When H2 adsorbed on a full inhibitor layer of acetic acid (bound by AcOH + OH* → C2H3O2* + H2O; 3.4 per nm²) on amorphous SiO2 surface with an OH density of 4.1 nm⁻² (in-plane cell area 1.45 nm², pressure of the gas 10 Pa) is calculated with transition-state theory on HSE06-D3(BJ)//r2SCAN+rVV10 (remark: r2SCAN+rVV10 missed its lab check on layers' densities and losses; one patch of a glass that a learned potential made; the slab has a lower form), the log10 θ_mol,eq (fractional, non-reactive) at 250 °C is -7.4.